Formula & Case & Theory & Remark & ΔΔE_TS (covered − clean, each vs. gas phase) [eV] \\
\hline
reaction Ru(chd)(CO)3* → Ru(chd)(CO)2* + CO* on Ru(10-15) precovered with 5.9 CO per nm² & 1.69 nm² cell, chd: 1,3-cyclohexadiene & r2SCAN+rVV10//rev-vdW-DF2 & the same calculation in rev-vdW-DF2 missed its lab check on clean surfaces' barriers; the clean surface was searched harder than the layer; it binds differently on the clean surface & 0.39 \\